BEEF-vdW on rev-vdW-DF2 geometries run on bare Cu(111), ordered monolayer of the phosphonic acid C10H6F17O3P (R-PO(OH)2 → RPO3H* + ½ H2, R = 1H,1H,2H,2H-perfluorodecyl), 2.6 molecules per nm², 1 per cell (remark: this kind of calculation missed its lab check; such changes were mostly too negative) finished: change in work function on coating = -0.74 eV
r2SCAN+rVV10 on rev-vdW-DF2 geometries run on bare Ir(111), ordered monolayer of the thiol C4H10S (R-SH → RS* + ½ H2, R = butyl), 4.49 molecules per nm², 2 per cell (remark: this kind of calculation missed its lab check; such changes were mostly too negative) finished: change in work function on coating = -2.09 eV
r2SCAN+rVV10 on rev-vdW-DF2 geometries run on unmodified ruthenium (0001), ordered monolayer of the amine C12H27N (R-NH2 → RNH2*, R = dodecyl), coverage 4.54 molecules nm⁻², 2 per surface cell (remark: this kind of calculation missed its lab check; such changes were mostly too negative) finished: change in work function on coating = -2.91 eV
rev-vdW-DF2 run on unmodified tungsten (110), ordered monolayer of the phosphonic acid C4H11O3P (R-PO(OH)2 → RPO3H* + ½ H2, R = butyl), coverage 4.04 molecules nm⁻², 2 per surface cell (remark: this kind of calculation missed its lab check; such changes were mostly too negative) finished: change in work function on coating = -2.96 eV
rev-vdW-DF2 run on hydroxylated α-cristobalite SiO2(101) with 4.9 OH/nm² as single silanols, ordered monolayer of the aminosilane C8H21NSi (O-H* + R-SiMe2(NMe2) → O-SiMe2R* + HNMe2, R = butyl), coverage 2.45 molecules nm⁻², 2 per surface cell (remark: this kind of calculation missed its lab check; such changes were mostly too negative) finished: change in work function on coating (the step in the vacuum level, with no band bending) = -0.75 eV
rev-vdW-DF2 run on clean monoclinic HfO2(-111), ordered monolayer of the carboxylic acid C13H23F3O2 (R-COOH → RCOO* + H*, R = 12,12,12-trifluorododecyl, H* on a surface anion), coverage 4.58 molecules nm⁻², 2 per surface cell (remark: this kind of calculation missed its lab check; such changes were mostly too negative) finished: change in work function on coating (the step in the vacuum level, with no band bending) = 1.25 eV
BEEF-vdW on rev-vdW-DF2 geometries run on adsorbate-free α-Al2O3(0001), ordered monolayer of the phosphonic acid C18H39O3P (R-PO(OH)2 → RPO3H* + H*, R = octadecyl, H* on a surface anion), coverage 3.41 molecules nm⁻², 2 per surface cell (remark: this kind of calculation missed its lab check; such changes were mostly too negative; protons moved, so the layer isn't quite the equation's product; includes a rearrangement of the surface) finished: change in work function on coating (the step in the vacuum level, with no band bending) = 0.04 eV
optB88-vdW on rev-vdW-DF2 geometries run on unmodified molybdenum (110), ordered monolayer of the carboxylic acid C13H10O2 (R-COOH → RCOO* + ½ H2, R = biphenyl-4-yl), coverage 4.77 molecules nm⁻², 2 per surface cell (remark: this kind of calculation missed its lab check; such changes were mostly too negative; noisy by about 0.05 eV) finished: change in work function on coating = -1.89 eV
BEEF-vdW on rev-vdW-DF2 geometries run on unmodified tantalum (110), ordered monolayer of the carboxylic acid C13H26O2 (R-COOH → RCOO* + ½ H2, R = dodecyl), coverage 3.72 molecules nm⁻², 2 per surface cell (remark: this kind of calculation missed its lab check; such changes were mostly too negative; a carboxylate has bent over, and binds through its carbon too) finished: change in work function on coating = -1.28 eV
BEEF-vdW on rev-vdW-DF2 geometries run on unmodified cobalt (0001), ordered monolayer of the alkyne C6H10 (R-C≡CH → RCC* + ½ H2, R = butyl), coverage 3.81 molecules nm⁻², 1 per surface cell (remark: this kind of calculation missed its lab check; such changes were mostly too negative) finished: change in work function on coating = -0.99 eV
rev-vdW-DF2 run on clean TiO2 anatase (101), ordered monolayer of the amine C6H7N (R-NH2 → RNH2*, R = phenyl), coverage 3.45 molecules nm⁻², 2 per surface cell (remark: this kind of calculation missed its lab check; such changes were mostly too negative) finished: change in work function on coating (the step in the vacuum level, with no band bending) = -1.76 eV
optB88-vdW on rev-vdW-DF2 geometries run on bare Au(111), ordered monolayer of the thiol C18H38S (R-SH → RS* + ½ H2, R = octadecyl), 4.58 molecules per nm², 1 per cell (remark: this kind of calculation missed its lab check; without the metal adatoms that real thiolates bind; such changes were mostly too negative; noisy by about 0.05 eV; without the herringbone reconstruction) finished: change in work function on coating = -1.45 eV
r2SCAN+rVV10 on rev-vdW-DF2 geometries run on clean monoclinic WO3(001), ordered monolayer of the carboxylic acid C19H38O2 (R-COOH → RCOO* + H*, R = octadecyl, H* on a surface anion), coverage 3.69 molecules nm⁻², 2 per surface cell (remark: this kind of calculation missed its lab check; such changes were mostly too negative; protons moved, so the layer isn't quite the equation's product) finished: change in work function on coating (the step in the vacuum level, with no band bending) = -1.95 eV
rev-vdW-DF2 run on uncoated Cu2O(111) substrate, ordered monolayer of the sulfonic acid C12H26O3S (R-SO3H → RSO3* + H*, R = dodecyl, H* on a surface anion), coverage 4.84 molecules nm⁻², 3 per surface cell (remark: this kind of calculation missed its lab check; such changes were mostly too negative; a non-stoichiometric surface may be more stable; not every molecule is bonded to the surface; protons moved, so the layer isn't quite the equation's product; includes a rearrangement of the surface) finished: change in work function on coating (the step in the vacuum level, with no band bending) = -0.42 eV